Computed values

Calculations on Sc2Se3 (space group P2_1/m, #11) with DFT (LDA) yield a lowest optical phonon at the zone centre (negative if imaginary) of 65.99 cm⁻¹.
With DFT-HSE06, we obtain for GaMn2AgTe4 (space group I-42m, #121) a lowest optical phonon at the zone centre (negative if imaginary) of 38.93 cm⁻¹.
Calculations on AuCaSrP (space group F-43m, #216) with DFT (LDA) yield a lowest optical phonon at the zone centre (negative if imaginary) of 80.25 cm⁻¹.
Calculations on NiCoTiHf (space group Amm2, #38) (on the lattice of HfZrCoNi) with DFT-r2SCAN yield a lowest optical phonon at the zone centre (negative if imaginary) of 104.1 cm⁻¹.
With DFT-PBEsol, we obtain for Sn4Si3C (space group P3m1, #156) a lowest optical phonon at the zone centre (negative if imaginary) of 41.84 cm⁻¹.
With r²SCAN+rVV10, we obtain for Zr2SSeTe2 (space group P3m1) (-1% biaxial strain in the (0001) plane) a lowest optical phonon at the zone centre (negative if imaginary) of 23.84 cm⁻¹.
With PET-MAD-S 1.6 (machine-learned potential), we obtain for AuLiP2 (space group C2/m, #12) a lowest optical phonon at the zone centre (negative if imaginary) of 104.3 cm⁻¹.
Calculations on Zn3CuTe4 (space group P-43m, #215) (-2% biaxial strain in the (110) plane) with DFT-r2SCAN yield a lowest optical phonon at the zone centre (negative if imaginary) of 56.50 cm⁻¹.
With PET-MAD-S 1.6 (machine-learned potential), we obtain for Al2In3Sb2As3 (space group R3m, #160) (+2% uniaxial strain along [1-100], other dimensions held) a lowest optical phonon at the zone centre (negative if imaginary) of 30.65 cm⁻¹.
Calculations on InAuGeO4 (space group I-4, #82) (on the lattice of AgInGeO4) with MACE-MPA-0 (machine-learned potential) yield a lowest optical phonon at the zone centre (negative if imaginary) of -76.22 cm⁻¹.
Calculations on HgAu2SiTe4 (space group I-42m, #121) with DFT-PBEsol yield a lowest optical phonon at the zone centre (negative if imaginary) of 16.50 cm⁻¹.
Calculations on Au2Na4PSb (space group Amm2, #38) with HISS yield a lowest optical phonon at the zone centre (negative if imaginary) of 44.43 cm⁻¹.